DFT results

crystal & space group & case & functional & remark & result \\
\hline
PtAl$_{2}$ (platinum dialuminide) & #225 & phosphorus diffusing interstitially, at rest P takes a site of Pt and pushes that atom out & PBEsol + harmonic transition-state theory on rescaled r2SCAN geometries and vibrations & not checked against measurements; the lowest interstitial has a host atom off its site, which may take a high barrier to reach; in the undisturbed crystal it would dissolve less, bind to vacancies much more strongly and perhaps move faster; reaching this path from the most stable site may cost more & log10 of the diffusion coefficient in m²/s at 100 °C -35.3; log10 of the diffusion coefficient in m²/s at 400 °C -22.5; log10 of the diffusion coefficient in m²/s at 800 °C -16.5; apparent activation energy of the diffusion coefficient at 400 °C 2.13 eV; log₁₀[D₀/(m² s⁻¹)] at 400 °C -6.5 \\
TaB2 & P6/mmm & C migration by the interstitial mechanism, in the fastest direction, within the (001) plane & r2SCAN+rVV10 + harmonic transition-state theory on rescaled r2SCAN geometries and vibrations & not checked against measurements; the real crystal is probably full of vacancies, unlike this ideal one; most of the impurity would be trapped at vacancies, so a measured diffusivity would be lower & log10 of the diffusion coefficient in m²/s at 100 °C -15.0; log10 of the diffusion coefficient in m²/s at 400 °C -11.4; log10 of the diffusion coefficient in m²/s at 800 °C -9.7; apparent activation energy of the diffusion coefficient at 400 °C 0.60 eV; log₁₀[D₀/(m² s⁻¹)] at 400 °C -6.9 \\
Ti (titanium) & #194 & phosphorus diffusing interstitially, in the slowest direction, along [001] & r2SCAN + harmonic transition-state theory & not checked against measurements; most of the impurity would be trapped at vacancies, so a measured diffusivity would be lower; reaching this path from the most stable site may cost more & log10 of the diffusion coefficient in m²/s at 100 °C -19.8; log10 of the diffusion coefficient in m²/s at 400 °C -13.3; log10 of the diffusion coefficient in m²/s at 800 °C -10.3; apparent activation energy of the diffusion coefficient at 400 °C 1.07 eV; log₁₀[D₀/(m² s⁻¹)] at 400 °C -5.3 \\
RuO2 & P42/mnm & F migration by the interstitial mechanism, in the fastest direction, along [001] & r2SCAN + harmonic transition-state theory & not checked against measurements; run without spin, though r2SCAN would give the crystal moments; one saddle of the network is mostly a move of host atoms, with an assumed prefactor; an unconverged hop may be higher; a lower path may have been missed; most of the impurity would be trapped at vacancies, so a measured diffusivity would be lower & log10 of the diffusion coefficient in m²/s at 100 °C -9.2; log10 of the diffusion coefficient in m²/s at 400 °C -8.4; log10 of the diffusion coefficient in m²/s at 800 °C -8.1; apparent activation energy of the diffusion coefficient at 400 °C 0.13 eV; log₁₀[D₀/(m² s⁻¹)] at 400 °C -7.4 \\
Ni3Si & Pm-3m & P migration by the interstitial mechanism, on the way P takes a site of Ni and pushes that atom out & r2SCAN+rVV10 + harmonic transition-state theory on rescaled r2SCAN geometries and vibrations & not checked against measurements; the small cell strains the interstitial, raising its energy; the small cell strains the saddle, raising its energy; one saddle of the network is mostly a move of host atoms, with an assumed prefactor; one hop wasn't confirmed by a DFT saddle, so a barrier may be higher; most of the impurity would be trapped at vacancies, so a measured diffusivity would be lower & log10 of the diffusion coefficient in m²/s at 100 °C -14.7; log10 of the diffusion coefficient in m²/s at 400 °C -11.4; log10 of the diffusion coefficient in m²/s at 800 °C -9.9; apparent activation energy of the diffusion coefficient at 400 °C 0.54 eV; log₁₀[D₀/(m² s⁻¹)] at 400 °C -7.3 \\
TiSi$_{2}$ (titanium disilicide) & #63 & nitrogen diffusing interstitially, in the slowest direction, along [010] & r2SCAN + harmonic transition-state theory & not checked against measurements; an unconverged hop may be higher & log10 of the diffusion coefficient in m²/s at 100 °C -25.6; log10 of the diffusion coefficient in m²/s at 400 °C -16.8; log10 of the diffusion coefficient in m²/s at 800 °C -12.7; apparent activation energy of the diffusion coefficient at 400 °C 1.47 eV; log₁₀[D₀/(m² s⁻¹)] at 400 °C -5.8 \\
one additional He atom incorporated in an amorphous Ta$_{36}$Si$_{14}$N$_{50}$ matrix & - & mean over cells, no tunneling & RPBE + harmonic transition-state theory on rescaled r2SCAN geometries and vibrations & not checked against measurements; a cell of the glass isn't fully settled; the settled glass's own saddles weren't calculated, which makes the barrier unsure; the glass itself settled at a site, which makes this unsure; a most stable site has a host atom moved to another place, and a lower one may have been missed; for H in metallic glasses such barriers are mostly above the measured ones; a learned potential made the glass; may be off by several orders of magnitude & log10 of the diffusion coefficient in m²/s at 25 °C -50.4; log10 of the diffusion coefficient in m²/s at 100 °C -41.6; log10 of the diffusion coefficient in m²/s at 400 °C -26.0 \\
Ti2CN & I41/amd & O migration by the interstitial mechanism, at rest O takes a site of N and pushes that atom out, in the slowest direction, within the (001) plane & r2SCAN+rVV10 + harmonic transition-state theory on rescaled r2SCAN geometries and vibrations & not checked against measurements; the lowest interstitial has a host atom off its site, which may take a high barrier to reach; in the undisturbed crystal it would dissolve less, bind to vacancies much more strongly and perhaps move faster; most of the impurity would be trapped at vacancies, so a measured diffusivity would be lower; reaching this path from the most stable site may cost more & log10 of the diffusion coefficient in m²/s at 100 °C -31.7; log10 of the diffusion coefficient in m²/s at 400 °C -21.1; log10 of the diffusion coefficient in m²/s at 800 °C -16.2; apparent activation energy of the diffusion coefficient at 400 °C 1.76 eV; log₁₀[D₀/(m² s⁻¹)] at 400 °C -7.9 \\
Ti$_{2}$AlN & #194 & carbon diffusing interstitially, at rest C takes a site of N and pushes that atom out, in the fastest direction, within the (001) plane & r2SCAN + harmonic transition-state theory & not checked against measurements; the lowest interstitial has a host atom off its site, which may take a high barrier to reach; in the undisturbed crystal it would dissolve less, bind to vacancies more strongly and perhaps move faster; reaching this path from the most stable site may cost more & log10 of the diffusion coefficient in m²/s at 100 °C -31.6; log10 of the diffusion coefficient in m²/s at 400 °C -20.5; log10 of the diffusion coefficient in m²/s at 800 °C -15.3; apparent activation energy of the diffusion coefficient at 400 °C 1.86 eV; log₁₀[D₀/(m² s⁻¹)] at 400 °C -6.6 \\
ZrN (zirconium nitride) & #225 & oxygen diffusing interstitially & PBEsol + harmonic transition-state theory on rescaled r2SCAN geometries and vibrations & not checked against measurements; most of the impurity would be trapped at vacancies, so a measured diffusivity would be lower & log10 of the diffusion coefficient in m²/s at 100 °C -38.4; log10 of the diffusion coefficient in m²/s at 400 °C -23.8; log10 of the diffusion coefficient in m²/s at 800 °C -17.1; apparent activation energy of the diffusion coefficient at 400 °C 2.42 eV; log₁₀[D₀/(m² s⁻¹)] at 400 °C -5.7 \\
TiSi & Pnma & He migration by the interstitial mechanism, in the fastest direction, along [010] & r2SCAN+rVV10 + harmonic transition-state theory on rescaled r2SCAN geometries and vibrations & not checked against measurements & log10 of the diffusion coefficient in m²/s at 100 °C -11.9; log10 of the diffusion coefficient in m²/s at 400 °C -9.7; log10 of the diffusion coefficient in m²/s at 800 °C -8.7; apparent activation energy of the diffusion coefficient at 400 °C 0.36 eV; log₁₀[D₀/(m² s⁻¹)] at 400 °C -7.0 \\
Ti$_{5}$Si$_{3}$ (pentatitanium trisilicide) & #193 & helium diffusing interstitially, in the slowest direction, within the (001) plane & r2SCAN + harmonic transition-state theory & not checked against measurements & log10 of the diffusion coefficient in m²/s at 100 °C -38.6; log10 of the diffusion coefficient in m²/s at 400 °C -23.7; log10 of the diffusion coefficient in m²/s at 800 °C -16.8; apparent activation energy of the diffusion coefficient at 400 °C 2.47 eV; log₁₀[D₀/(m² s⁻¹)] at 400 °C -5.2 \\